With r2SCAN meta-GGA, we obtain for GaAg2BSSe3 (space group P1) (-1% biaxial strain in the (001) plane) (remark: without LO-TO splitting) a highest zone-center phonon frequency of 597 cm-1.
With PET-MAD-S 1.6 (machine-learned potential), we obtain for NiAs-type scandium monotelluride (remark: without LO-TO splitting) a highest zone-center phonon frequency of 221 cm-1.
Calculations on Ga4HgZnAg2Y2 (space group C222) with PET-OMat-S (machine-learned potential) (remark: without LO-TO splitting) yield a highest zone-center phonon frequency of 255 cm-1.
Calculations on GaPt2Y3 (space group P4/mmm) with HSE06 hybrid DFT (remark: without LO-TO splitting) yield a highest zone-center phonon frequency of 199 cm-1.
With r2SCAN+D3(BJ), we obtain for ZrSSe (space group P-3m1) (on the lattice of PtSSe) (remark: without LO-TO splitting) a highest zone-center phonon frequency of 376 cm-1.
Calculations on SrZnSeO5 (space group C2/c) (on the lattice of SrZnTeO5) with HSE06 hybrid DFT (remark: without LO-TO splitting) yield a highest zone-center phonon frequency of 684 cm-1.
Calculations on NiYLiSi (space group F-43m) (on the lattice of LiYPdSi) with DFT-LDA (remark: without LO-TO splitting) yield a highest zone-center phonon frequency of 363 cm-1.
Calculations on Al2PtRu (space group Pmmm) with HSE06 hybrid DFT (remark: without LO-TO splitting) yield a highest zone-center phonon frequency of 425 cm-1.
With EAM (force field), we obtain for Zr6WPt (space group I4/mmm) (at 3 GPa) (remark: doubtful: it relaxed to a cell whose proportions differ from the given one's by over 8%; without LO-TO splitting) a highest zone-center phonon frequency of 212 cm-1.
Calculations on Nb3Rh (space group Pm-3n) (-1% biaxial strain in the (111) plane) with DFT (PBEsol) (remark: without LO-TO splitting) yield a highest zone-center phonon frequency of 283 cm-1.
With PET-OMat-S (machine-learned potential), we obtain for AlW2C (space group P6_3/mmc) (remark: without LO-TO splitting) a highest zone-center phonon frequency of 615 cm-1.
Calculations on TiMoCN (space group R3m) (at 7.5 GPa) with DFT (PBEsol) (remark: without LO-TO splitting) yield a highest zone-center phonon frequency of 704 cm-1.
With r2SCAN meta-GGA, we obtain for Sr2PbO4 (space group Pbam) (remark: without LO-TO splitting) a highest zone-center phonon frequency of 533 cm-1.
With DFT-LDA, we obtain for xenon (space group P6_3/mmc) (at 1.5 GPa) (remark: without LO-TO splitting) a highest zone-center phonon frequency of 78 cm-1.
With r2SCAN meta-GGA, we obtain for FeLuY2O (space group P4/mmm) (at 15 GPa) (remark: without LO-TO splitting) a highest zone-center phonon frequency of 531 cm-1.
Calculations on ZnCd3RbPAs2 (space group Pmm2) with PET-OMAD-S (machine-learned potential) (remark: without LO-TO splitting) yield a highest zone-center phonon frequency of 249 cm-1.
With SevenNet-0 (machine-learned potential), we obtain for KNO3 (space group R32) (remark: without LO-TO splitting) a highest zone-center phonon frequency of 1326 cm-1.
With r2SCAN+D3(BJ), we obtain for InBiS3 (space group Cmc2_1) (remark: without LO-TO splitting) a highest zone-center phonon frequency of 338 cm-1.
Calculations on ZrTaIr2 (space group Pm) with DFT (PBEsol) (remark: without LO-TO splitting) yield a highest zone-center phonon frequency of 207 cm-1.
With HSEsol, we obtain for iridium monoboride (space group P6_3/mmc) (remark: without LO-TO splitting) a highest zone-center phonon frequency of 690 cm-1.
Calculations on Mo2V (space group C2/m) with r2SCAN meta-GGA (remark: without LO-TO splitting) yield a highest zone-center phonon frequency of 283 cm-1.
Calculations on InCu2Mg (space group P4/mmm) with PET-OMat-S (machine-learned potential) (remark: without LO-TO splitting) yield a highest zone-center phonon frequency of 256 cm-1.
With rev-vdW-DF2, we obtain for SnAlPd (space group F-43m) (remark: without LO-TO splitting) a highest zone-center phonon frequency of 205 cm-1.
With DFT (PBEsol), we obtain for PtCdH6 (space group R-3) (on the lattice of PdPtH6) (remark: without LO-TO splitting) a highest zone-center phonon frequency of 2129 cm-1.